First-principles data

A (110) film of Cs2NaTiCl6 (about 11 Å thick, with Br for the outermost Cl) was studied in DFT-r2SCAN, where its electron affinity (EA) equals 4.42 eV.
Within r2SCAN+rVV10, 3R-molybdenum ditelluride in R3m, No. 160 is found to have a CBM effective mass of 0.55 mₑ.
FeCo8Ni3 in P-31m was studied in DFT-r2SCAN, where its unit-cell parameter a equals 4.292 Å, its unit-cell edge length c equals 8.094 Å, its volumetric mass density equals 9.046 g/cm³, its average nearest-neighbor distance equals 2.474 Å and its min. internuclear distance equals 2.472 Å.
Ga substituting for N in silver tetracyanoborate in P$\bar{4}$3m, No. 215 (1 of 16 replaced) was studied in MS1, where its net spin magnetisation per cell equals 2 μB and its maximum atom-resolved spin moment equals 0.795 μB.
TaV2Ru in F-43m was studied in DFT-HSE06, where its mean density of states in a window of roughly ±0.4 eV centred on E$_F$ equals 0.652 states/eV per atom.
Within DFT-HSE06, a (10$\bar{1}$0) slab of Ca$_3$PtAl$_3$Sn$_2$ in P$\bar{6}$2m, No. 189 (6.3 Å thick) is found to have a vacuum work function of 3.61 eV.
Ga substituting for Ge (site 1 of 2) in Hf$_3$Ge$_3$N$_8$ in C2, No. 5 (1 of 6 replaced) was studied in WC (remark: doubtful: it includes the strain energy of another functional's geometry), where its substitution energy E$_{sub}$ equals 0.28 eV.
Within DFT-r2SCAN, a film, in (0001) orientation, of MgFe$_6$Ge$_4$ (~13 Å thick, indexed on the ordered crystal's axes, outermost Ge replaced by Si) is found to have a net magnetic moment μ of 1.28 Bohr magnetons per atom.
Within DFT-HSE06, the (11-20) surface of LiSbO3 in R-3c (5.2 Å film) is found to have a computed minimum direct band gap of 3.263 eV.
Se substituting for Bi in RbGaBiH in P3m1 (1 in 9) was studied in r2SCAN+rVV10 (remark: doubtful), where its substitution energy E$_{sub}$ equals -0.68 eV.
Ga$_2$Al$_2$SbP$_3$ in Pm, No. 6 was studied in DFT (LDA), where its harmonic average of the effective mass of holes over crystal directions equals 0.206 mₑ and its mixing energy relative to GaAlSb$_2$ and GaAlP$_2$ in the R3m structure equals 47.24 meV per atom.
Within PET-OMat-S (machine-learned potential), La$_4$PtPd$_3$ in Pmm2, No. 25 is found to have a Hill-averaged shear modulus G$_H$ of 13.92 GPa, a Young's modulus E in the Hill approximation of 39.05 GPa, a Hill-averaged Poisson ratio of 0.402, a longitudinal acoustic velocity (polycrystalline average) of 3.145 km/s, a speed of sound (shear waves, polycrystal) of 1.271 km/s and a θ$_D$^el of 145.1 K.
Within HISS+SOC, a (010) slab of SrPt$_2$InSb in P2$_1$/m, No. 11 (6.8 Å thick) (remark: doubtful: it includes the strain energy of another functional's geometry) is found to have a specific surface energy of 0.92 J/m2.
Within DFT-PBEsol, W substituting for In in CuAu-type copper indium sulfide (1 of 8 replaced) is found to have a net spin magnetisation per cell of 1 μB and a maximum atom-resolved spin moment of 0.515 μB.
Within DFT-HSE06, Cd$_3$Hg$_2$Se$_2$Te$_3$ in Cm, No. 8 is found to have a formation energy from the elements of -0.48 eV/atom.
Within DFT-PBEsol, ordered MgTe$_{0.5}$S$_{0.5}$ in Cmmm, No. 65 is found to have an average volume per atom of 28.7 Å3/atom.
Within DFT-r2SCAN, the (110) surface of WCo2Al in P4/mmm (5.7 Å film) is found to have a mean density of states in a window of roughly ±0.2 eV centred on E$_F$ of 0.858 states/eV per atom.
Within DFT-HSE06, Y6PtTe3S2 in C2/m is found to have a mean density of states in a window of roughly ±0.4 eV centred on E$_F$ of 0.331 states/eV per atom.
Within DFT-r2SCAN, a (11$\bar{2}$0) slab of ordered SrMg$_{0.5}$Zn$_{0.5}$ in R3m, No. 160 (7.1 Å thick) is found to have a vacuum work function of 2.91 eV.
hexagonal tantalum diboride was studied in r2SCAN+SOC, where its mean density of states in a window of roughly ±0.4 eV centred on E$_F$ equals 0.310 states/eV per atom.
A (100) slab of Sc$_3$Se$_2$S in Immm, No. 71 (9.4 Å thick) was studied in DFT-r2SCAN, where its average nearest-neighbor distance equals 2.575 Å, its film thickness t from the outermost nuclear positions equals 7.889 Å and its min. internuclear distance equals 2.431 Å.
The (101) surface of LaCoSb2 in P4/nmm (11.9 Å film) was studied in HSE03, where its mean density of states in a window of roughly ±0.2 eV centred on E$_F$ equals 0.298 states/eV per atom, its spin polarization near the Fermi level equals -12.12 % and its maximum atom-resolved spin moment equals 1.919 μB.
Within DFT-PBEsol, Cu substituting for Sn in SnGe$_6$Se$_3$Te$_4$ in Cm, No. 8 (1 of 4 replaced) is found to have a substitution energy E$_{sub}$ of 0.94 eV.
Within r2SCAN+SOC, a neutral Tl-site vacancy in CsLiTlBi in R3m, No. 160 (supercell size: 32 atoms, reference: pure elements) (remark: doubtful: it includes the strain energy of another functional's geometry) is found to have an E$_{form}$ of 0.52 eV.
Within HSE12s, a (010) slab of AgGa$_4$Al$_3$ in C2/m, No. 12 (4.3 Å thick) is found to have a vacuum work function of 4.45 eV.
FeMn$_3$Co$_2$Pt$_4$ in Amm2, No. 38 was studied in PET-OMat-S (machine-learned potential) (remark: not the ground state), where its Hill-averaged shear modulus G$_H$ equals 30.34 GPa, its Young's modulus E in the Hill approximation equals 85.44 GPa, its highest zone-center phonon frequency of the computed cell equals 270.2 1/cm, its mixing energy relative to FeCo$_5$Pt$_4$ and FeMn$_5$Pt$_4$ in the Amm2 structure equals -23.44 meV per atom, its Hill-averaged Poisson ratio equals 0.408 and its longitudinal acoustic velocity (polycrystalline average) equals 3.830 km/s.
A neutral Ga-site vacancy (site 2 of 2) in ordered In$_{0.4}$Ga$_{0.6}$N in Imm2, No. 44 (30-atom host supercell) was studied in DFT-PBEsol, where its net spin magnetisation per cell equals 2.969 μB and its maximum atom-resolved spin moment equals 0.533 μB.
Within DFT-PBEsol, a neutral Sn interstitial in Li2SnGeS4 in Cm (32-atom cell, from the pure elements) is found to have an E$_{form}$ of 1.93 eV.
Within MACE-MPA-0 (machine-learned potential), the (010) surface of Tb2Fe2CSi2 in C2/m (7.8 Å film) is found to have a specific surface energy of 1.85 J/m2.
Mg$_2$La$_3$Au$_3$Sn in Amm2, No. 38 was studied in DFT-r2SCAN, where its formation energy from the elements equals -0.81 eV/atom.
Within DFT-PBEsol, P substituting for Se in a sheet of Nb$_2$WS$_4$Se$_2$ (1 of 8 replaced) is found to have a substitution energy E$_{sub}$ of 1.58 eV.
Within BEEF-vdW, substitutional Cu (site 1 of 4) in manganese in I$\bar{4}$3m, No. 217 (1 of 29 replaced) (remark: doubtful: it includes the strain energy of another functional's geometry) is found to have a substitution energy E$_{sub}$ of -0.01 eV.